Calculated properties

With HSE12, we obtain for ordered Y2In0.5Al0.5 [P-6m2, hexagonal] a C33 of 107.8 GPa, a C44 of 42.48 GPa, a νH of 0.308, an aggregate compressional wave velocity VP of 4.317 km s⁻¹, a polycrystalline transverse sound velocity of 2.275 km s⁻¹ and a θD from elastic constants of 250.5 K.

With DFT-PBEsol, we obtain for ordered Ga0.8Al0.2Sb0.8As0.2 [I-4m2, tetragonal] a C33 of 82.56 GPa, a C44 of 39.25 GPa, a νH of 0.255, a Vickers hardness predicted by an empirical model of 4.776 GPa, an aggregate compressional wave velocity VP of 4.280 km s⁻¹ and a polycrystalline transverse sound velocity of 2.455 km s⁻¹.

With DFT-PBEsol, we obtain for ordered Ga0.4Al0.6As0.8Sb0.2 [R3m, rhombohedral] a C33 of 133.2 GPa, a C44 of 32.57 GPa, a νH of 0.260, a Vickers hardness predicted by an empirical model of 5.661 GPa, an aggregate compressional wave velocity VP of 5.101 km s⁻¹ and a polycrystalline transverse sound velocity of 2.904 km s⁻¹.

With DFT-PBEsol, we obtain for ScAg2Si2 [I4/mmm] a C33 of 197.3 GPa, a C44 of 47.32 GPa, a νH of 0.337, an aggregate compressional wave velocity VP of 5.290 km s⁻¹, a polycrystalline transverse sound velocity of 2.622 km s⁻¹ and a θD from elastic constants of 340.7 K.